AlIr₂W, (110) surface slab, roughly 10 angstroms thick | optPBE-vdW | DOS near E_F (about ±0.2 eV): 0.669 states/eV per atom